Calculated properties

| formula | space group | method | result |
|---|---|---|---|
| Ac<sub>2</sub>O<sub>2</sub>(C<sub>4</sub>O<sub>4</sub>) | C2/m | r²SCAN | high-frequency dielectric constant 3.58 |
| K<sub>2</sub>PtP<sub>2</sub> | Cmcm | r²SCAN | high-frequency dielectric constant 8.24 |
| NaSnF<sub>3</sub> (sodium trifluorostannate) | P6<sub>3</sub>mc | r²SCAN | high-frequency dielectric constant 2.38; lowest Γ-point optical vibrational wavenumber 71 cm⁻¹; highest zone-centre phonon wavenumber with the longitudinal-optical (LO) correction 522 cm⁻¹; average frequency ω<sub>avg</sub> of the polar lattice vibrations 198 cm⁻¹ |
| Nd2Ti2O7 | P21 | r²SCAN | high-frequency dielectric constant 5.08; lowest optic-mode frequency ω<sub>opt</sub>,min 60 cm⁻¹; highest zone-centre phonon wavenumber with the longitudinal-optical (LO) correction 846 cm⁻¹; greatest of the three principal refractive indices 2.29; largest principal Born effective charge of Ti 6.18 e |
| NaLiUO<sub>4</sub> | Pnma | r²SCAN | high-frequency dielectric constant 4.02; lowest Γ-point optical vibrational wavenumber 57 cm⁻¹; highest zone-centre phonon wavenumber with the longitudinal-optical (LO) correction 811 cm⁻¹; lowest IR-active phonon frequency 113 cm⁻¹; zero-frequency birefringence 1.26 |
| Ca2Ti3O8 | P2/m | r²SCAN | high-frequency dielectric constant 4.30; lowest Γ-point optical vibrational wavenumber -109 cm⁻¹; highest zone-centre phonon wavenumber with the longitudinal-optical (LO) correction 756 cm⁻¹ |
| KZnP | P6<sub>3</sub>/mmc | r²SCAN | high-frequency dielectric constant 6.85 |
| zircon scandium vanadate | - | r²SCAN | high-frequency dielectric constant 4.66; lowest Γ-point optical vibrational wavenumber 104 cm⁻¹; highest zone-centre phonon wavenumber with the longitudinal-optical (LO) correction 975 cm⁻¹ |
| PdGa<sub>2</sub>Se<sub>4</sub> | I4/m | r²SCAN | high-frequency dielectric constant 8.78 |
| BeThO<sub>3</sub> | P2<sub>1</sub>/m | r²SCAN | high-frequency dielectric constant 4.04 |
| NaAsSe<sub>2</sub> | Cc | r²SCAN | high-frequency dielectric constant 6.02; lowest Γ-point optical vibrational wavenumber 43 cm⁻¹; highest zone-centre phonon wavenumber with the longitudinal-optical (LO) correction 298 cm⁻¹; average frequency ω<sub>avg</sub> of the polar lattice vibrations 122 cm⁻¹ |
| GaBr<sub>2</sub>O<sub>4</sub>(ClO<sub>2</sub>) | P1 | r²SCAN | high-frequency dielectric constant 2.93; lowest Γ-point optical vibrational wavenumber 68 cm⁻¹; highest zone-centre phonon wavenumber with the longitudinal-optical (LO) correction 850 cm⁻¹ |